DFT results

With GGA-PBEsol, we obtain for Li2Cu2SeTe (P4mm) a calculated minimum direct energy gap of 0.823 eV.
With GGA-PBEsol, we obtain for HfZr3O8 (C2/m) a calculated minimum direct energy gap of 3.604 eV.
Calculations on InAlO3 (R-3c) with HSE06@PBE yield a calculated minimum direct energy gap of 3.474 eV.
With GGA-PBE, we obtain for a sheet of W2MoS5Se (+1% uniaxial strain along a shortest lattice vector) a calculated minimum direct energy gap of 1.696 eV.